{"formula": "Cr2S3O12(0001)", "sg": "R-3", "case": "terminated by Cr over 3 O", "xc": "r²SCAN+U", "surface energy σ [J m⁻²]": 1.13}
{"formula": "Hf2Sc3Si4(100)", "sg": "P4_12_12", "case": "terminated by Si over a half layer of Sc2Hf2 and ScHfSi", "xc": "r²SCAN", "surface energy σ [J m⁻²]": 1.80}
{"formula": "ZnCo2Y6(100)", "sg": "Immm", "case": "terminated by Y over Y and Y2Co2Zn", "xc": "r²SCAN", "surface energy σ [J m⁻²]": 1.03}
{"formula": "C10H18Cu2N4O10", "sg": "P-1", "case": "(100) surface, ending in H (out of CuH2C) over H (out of HO2), N (out of NH), H (out of NH), 2 O (out of HO2), CuHC (out of CuH2C) and H", "xc": "r²SCAN+rVV10", "surface energy σ [J m⁻²]": 0.34}
{"formula": "Ga4Sb3As(100)", "sg": "P-43m", "case": "terminated by a half layer of SbAs over 2 Ga", "xc": "r²SCAN+rVV10", "surface energy σ [J m⁻²]": 0.93}
{"formula": "FeMnLa3S7(10-10)", "sg": "P6_3", "case": "terminated by S over S and La", "xc": "r²SCAN", "surface energy σ [J m⁻²]": 0.79}
{"formula": "IrVGe(100)", "sg": "F-43m", "case": "terminated by a half layer of Ir over VGe", "xc": "r²SCAN", "surface energy σ [J m⁻²]": 2.72}
{"formula": "BeCu2GeSe4(101)", "sg": "I-42m", "case": "terminated by a half layer of Be over Se", "xc": "r²SCAN", "surface energy σ [J m⁻²]": 0.54}
{"formula": "SnPd5As(112)", "sg": "P4/mmm", "case": "terminated by 2 Pd over PdSnAs", "xc": "r²SCAN", "surface energy σ [J m⁻²]": 1.09}
{"formula": "Al8ZnNi6(11-26)", "sg": "R-3", "case": "terminated by Al8ZnNi6 over Al8ZnNi6", "xc": "r²SCAN", "surface energy σ [J m⁻²]": 1.98}
{"formula": "AgRb2Cl3(100)", "sg": "Pnma", "case": "terminated by Rb over Cl (out of AgCl), Rb, Cl, Ag (out of AgCl) and Cl", "xc": "r²SCAN+rVV10", "surface energy σ [J m⁻²]": 0.34}
{"formula": "TeF4(102)", "sg": "P2_12_12_1", "case": "terminated by F over 2 F, F and Te2F3", "xc": "r²SCAN+rVV10", "surface energy σ [J m⁻²]": 0.29}
{"formula": "YHfRu2", "sg": "P4/mmm", "case": "(110) surface, ending in YHfRu2 over YHfRu2", "xc": "r²SCAN", "surface energy σ [J m⁻²]": 2.03}
{"formula": "Sr8PtSi2O14", "sg": "C2", "case": "(20-1) surface, ending in O over SiO", "xc": "r²SCAN", "surface energy σ [J m⁻²]": 1.02}
{"formula": "Sr2BN2F(210)", "sg": "Pnma", "case": "terminated by N over F", "xc": "r²SCAN", "surface energy σ [J m⁻²]": 0.59}
{"formula": "In5IrYb(112)", "sg": "P4/mmm", "case": "terminated by 2 In over YbIrIn", "xc": "r²SCAN", "surface energy σ [J m⁻²]": 0.91}
{"formula": "CuNiFe4O8", "sg": "C2/m", "case": "(100) surface, ending in half a plane of Fe2O2 over O", "xc": "r²SCAN+U", "surface energy σ [J m⁻²]": 1.31}
{"formula": "monoclinic Pt3Si(001)", "case": "terminated by a half layer of Pt over Pt", "xc": "r²SCAN", "surface energy σ [J m⁻²]": 1.82}
{"formula": "Mg4BaSi3(001)", "sg": "P4/mmm", "case": "terminated by a half layer of Ba over Si", "xc": "r²SCAN", "surface energy σ [J m⁻²]": 1.09}
{"formula": "Nb3Bi", "sg": "Pm-3n", "case": "(110) surface, ending in half a plane of Bi over Nb", "xc": "r²SCAN", "surface energy σ [J m⁻²]": 1.84}
{"formula": "Al6Ge5(10-11)", "sg": "R-3c", "case": "terminated by Al over Al and Ge", "xc": "r²SCAN", "surface energy σ [J m⁻²]": 0.90}
{"formula": "FeReP(001)", "sg": "Pnma", "case": "terminated by Re over P", "xc": "r²SCAN", "surface energy σ [J m⁻²]": 2.94}
{"formula": "rock-salt ScS", "sg": "Fm-3m", "case": "(111) surface, ending in half a plane of S over Sc", "xc": "r²SCAN", "surface energy σ [J m⁻²]": 1.28}
{"formula": "Al21Pd8(100)", "sg": "I4_1/a", "case": "terminated by a half layer of Al over Al and Al", "xc": "r²SCAN", "surface energy σ [J m⁻²]": 1.34}